HSE06 hybrid DFT predicts that the V_Ga–O_As pair in cubic GaAs (charge 0, spin 1, about Cs symmetry, nucleus: As with 4 Ga at 2.45 to 2.49 Å, 6.77 Å from the atom with the most spin, mean of 2 alike) has a ⁷⁵As nuclear quadrupole coupling constant of 18.6 MHz, an asymmetry parameter η of 0.18, a spin density integrated over the atom's Voronoi cell of 0.030 electrons, a site-projected net spin of s character (PAW sphere) of 0.001 electrons and a p contribution to the site's PAW-sphere spin magnetisation of 0.016 electrons.